DFT results

near-interface Ge dangling bond (back bonds: 2 Ge, 1 O) in GeO2 on Ge(001), 0.8 Å deep in Ge, measured from interface 1 by HISS (remark: one site in one model; shallow levels aren't counted) → q(EF = E_VBM), Ge 1 e, defect charge state with the Fermi level at the Ge conduction band edge -1 e
Ge DB backed by three Ge atoms near the Ge(001)/HfO2 interface, depth 0.4 Å in the Ge, upper (001) face against HfO2, interface 1 by HISS (remark: one site in one model; shallow levels aren't counted) → q(EF = E_VBM), Ge 0.00 e, defect charge state with the Fermi level at the Ge conduction band edge -1 e